{"compound": "galena (PbS)", "space_group": "Fm-3m", "method": "r²SCAN+rVV10", "min. optical phonon freq. (Γ point) [cm^-1]": 61, "highest Γ-point phonon frequency including LO–TO splitting [cm^-1]": 225, "mean polar phonon frequency [cm^-1]": 61}